First-principles data

Calculations on tetragonal Co-Ni-Cu compound CoNiCu [P4/nmm] with r²SCAN yield a G-modulus of 85.8 GPa, an elastic modulus of 225 GPa, a negative ratio of transverse to axial strain of 0.31, a density ρ of 9.23 g/cm^3, a bulk modulus of 200 GPa and a universal anisotropy index A^U of 1.2.

Calculations on rhombohedral Sr-Pd-Au compound SrPd₂Au [R3̄m] with r²SCAN yield a nearest-neighbour bond length d(Pd–Au) of 2.76 angstrom, a nearest-neighbour bond length d(Sr–Pd) of 3.16 angstrom and a nearest-neighbour bond length d(Sr–Au) of 3.22 angstrom.

Calculations on monoclinic Ba-Ag-In compound Ba₂AgIn [P2₁/m] with r²SCAN (remark: metallic, and in good metals electrons carry most of the heat) yield a bulk/shear modulus ratio of 2.47, a longitudinal wave velocity of 2.61 km/s, a transverse wave speed c_T of 1.34 km/s, a v_m of 1.50 km/s, a T_Debye of 131 K and a minimum lattice thermal conductivity κ_min of 0.26 W/m·K.

With HSE06, we obtain for Hg2Ta2F11 [C2/c] a computed E_g of 1.48 eV.